Computed values

At the DFT-PBE level, D022 VPd3 in I4/mmm (-2.4% biaxial strain in the (001) plane) shows a N(E) within ~0.2 eV of E_F of 0.790 states/eV per atom, a mean Fermi speed of 3.265 10⁵ m/s, a spin polarization ratio near the Fermi energy of 22.89 % and a largest local magnetic moment (spin contribution) of 0.428 Bohr magnetons.
At the DFT-PBEsol level, Fe in Fm-3m (remark: doubtful) shows a N(E) within ~0.2 eV of E_F of 1.628 states/eV per atom, a mean Fermi speed of 3.748 10⁵ m/s, a Voigt–Reuss–Hill shear modulus of 191.4 GPa, a modulus of elasticity (Hill average) of 478.5 GPa, a C11 of 472.0 GPa and a C12 of 242.8 GPa. Experimentally, Fe (Im-3m) has a Young's modulus of 207 GPa (annealed). Experimentally, Fe (α, Im-3m) has a shear modulus of 80 GPa (298 K).
At the DFT (LDA) level, MoReSe4 in P-6m2 (at p = 3 GPa) shows a N(E) within ~0.2 eV of E_F of 0.533 states/eV per atom.
According to WC, a sheet of Re2S3Se has a N(E) within ~0.2 eV of E_F of 0.250 states/eV per atom.